First-principles data

crystal & space group & system & theory & remark & result & measured \\
\hline
ZrTaHfN$_3$ & P3m1 & O atom occupying a N lattice site (next to 3 Hf and 3 Zr), 16.7% O & r2SCAN & - & density of states within about 0.4 eV of the Fermi level 0.345 states/eV per atom & - \\
GaAlB2N4 & Amm2 & neutral N vacancy (next to 2 Al and 2 B), 32-atom cell & r2SCAN+rVV10 & - & calculated widest gap near the Fermi level 1.723 eV; calculated gap between filled and empty levels 0.964 eV & - \\
BiSbSeTe2 & Cm & As substituting for Se (3-fold site), 1 in 6 & PBEsol+D3(BJ) & doubtful & net spin moment of the cell 0.001 μB; largest spin moment on one atom 0.000 μB & - \\
InAl2P3 & P3m1 & neutral P interstitial, 24-atom cell & PBE & doubtful: the moment doesn't fit the electron count, so bands are partly filled on this k-mesh & net spin moment of the cell 0.783 μB; largest spin moment on one atom 0.136 μB & - \\
ordered Hf$_{0.8}$Zr$_{0.2}$S$_2$ & - & As atom occupying a S lattice site (site 3 of 3) in a sheet, 10% As & HSE06 & doubtful: the cells may be in different spin or electronic states, so their differences needn't come from the stated change & calculated widest gap near the Fermi level 1.147 eV & - \\
1T-vanadium ditelluride & P-3m1 & atomically thin sheet, 2 layers & LDA & - & net moment 0.00 μB/atom & - \\
chalcopyrite silver gallium sulfide & - & (110) slab, 6.1 Å film & PBE & - & electron affinity 4.04 eV & - \\
RhRu$_2$ & C2/c & (001) slab, 10.6 Å film & LDA (VWN) & - & density of states within about 0.2 eV of the Fermi level 1.186 states/eV per atom & - \\
ordered Hf$_{0.5}$Zr$_{0.5}$TiN & Cmmm & - & r2SCAN & doubtful: it includes the strain energy of another functional's geometry & energy of formation -1.39 eV/atom & - \\
MoHfN$_2$ & P-6 & Zr atom occupying a Hf lattice site (3-fold site), 16.7% Zr & PBEsol & - & density of states within about 0.4 eV of the Fermi level 0.200 states/eV per atom & - \\
ordered Ga$_{0.8}$Al$_{0.2}$As & R3m & neutral As monovacancy (site 4 of 5), 40-atom cell & r2SCAN+D3(BJ) & doubtful & net spin moment of the cell 0.926 μB & - \\
Ti6BGaSi & P-6 & - & PET-OMAD-S (machine-learned potential) & - & shear modulus (Hill average) 85.87 GPa; Young's modulus (Hill average) 211.8 GPa; highest zone-centre vibration of the computed cell 586.8 cm⁻¹; energy of mixing from Ti6BSi2 and Ti6BGa2 in the P-62m structure -2.743 meV/atom; Poisson's ratio (Hill average) 0.233; longitudinal speed of sound in a polycrystal 7.019 km/s & - \\
Sr2HfSiO6 & Fm-3m & (110) surface, 10.9 Å film & r2SCAN+D3(BJ) & doubtful: it includes the strain energy of another functional's geometry & surface energy 2.84 J/m2 & - \\
ordered Na$_{0.5}$Li$_{0.5}$AgIn$_2$S$_4$ & C2 & - & mBJ & - & calculated band gap 2.24 eV & - \\
ordered Hf$_{0.25}$Ti$_{0.75}$O$_2$ & Cmmm & neutral Ti monovacancy (site 2 of 2), 24-atom cell, from the pure elements & PBEsol & - & defect formation energy 15.54 eV & - \\
CoMnHf$_2$ & P4/mmm & - & LDA (VWN) & - & calculated band gap 0.00 eV & - \\
NiCrTe$_2$ & P-3m1 & (11-20) slab, 4.0 Å film & PBE & doubtful & density of states within about 0.2 eV of the Fermi level 0.449 states/eV per atom; spin polarisation near the Fermi level 66.26 %; largest spin moment on one atom 2.979 μB & - \\
ordered PtGe$_{0.5}$Si$_{0.5}$ & P4mm & (110) slab, 7.3 Å film & PBEsol & - & mean distance to the nearest neighbour 2.467 Å; distance between the film's outermost nuclei 5.092 Å; shortest distance between two atoms 2.442 Å & - \\
SnSi2O6 & C2 & - & PBEsol & - & lattice constant a 9.200 Å; lattice constant b 4.869 Å; lattice constant c 5.686 Å & - \\
AuHO$_2$ & Pmn2$_1$ & - & rVV10 & - & volume 11.9 Å³/atom & - \\
SrN$_2$ (strontium diazenide) & I4/mmm & (001) slab, 12.6 Å film & LDA & - & surface energy 0.81 J/m2 & - \\
rock-salt titanium nitride & Fm-3m & (001) slab, 8.5 Å film & PBE & - & density of states within about 0.2 eV of the Fermi level 0.545 states/eV per atom & - \\
NbTaC & P3m1 & (11-20) slab, 9.3 Å film & WC & - & density of states within about 0.2 eV of the Fermi level 0.589 states/eV per atom & - \\
Al$_3$NPAs & P3m1 & (11-20) slab, 7.3 Å film & HSEsol & - & electron affinity 3.72 eV & - \\
Ga$_2$B$_3$N$_2$P$_3$ & Cm & - & LDA & - & density of states within about 0.4 eV of the Fermi level 0.149 states/eV per atom & - \\
WC-type vanadium nitride & - & (11-20) slab, 6.8 Å film & PBEsol & - & work function 4.15 eV & VN (Fm-3m): work function = 2.75 eV (thermionic emission) \\
Cd2HgZn2S5 & R3m & neutral Cd vacancy (site 2 of 2), 30-atom cell & PBEsol & doubtful: the moment doesn't fit the electron count, so bands are partly filled on this k-mesh & net spin moment of the cell 0.551 μB; largest spin moment on one atom 0.063 μB & - \\
ilmenite-type magnesium metagermanate & - & (0001) slab, 13.9 Å film & PBE & - & electron affinity 2.15 eV & - \\
ordered Mg$_{0.5}$Zn$_{0.5}$Sn$_2$O$_5$ & Amm2 & Ga atom occupying a Sn lattice site (site 1 of 2), 1 in 12 & r2SCAN & doubtful: it includes the strain energy of another functional's geometry & substitution energy 1.51 eV & - \\
Sn$_3$Pt$_3$PdTi$_4$Si & R3m & - & PET-OMAD-S (machine-learned potential) & - & energy of formation -0.82 eV/atom & - \\
B20 MnSi & P213 & (001) surface, 4.5 Å film & PBEsol & - & density of states within about 0.2 eV of the Fermi level 0.638 states/eV per atom; spin polarisation near the Fermi level -26.32 %; largest spin moment on one atom 2.576 μB & - \\
beta-TiCl3 & P63/mcm & Mn substituting for Ti, 1 in 6 & PET-OMat-S (machine-learned potential) & doubtful: it includes the strain energy of another functional's geometry & substitution energy 2.06 eV & - \\